Compound & Space group & System & Theory & Result \\
\hline
(010) PbCl2-type BaCl$_2$ surface & - & 9.3 Å slab & PBE0@PBE & electron affinity (EA) 1.0 eV \\
Ge$_3$Si$_2$C & P3m1, No. 156 & - & PBEsol & cell parameter a 3.715 Å; c 9.147 Å \\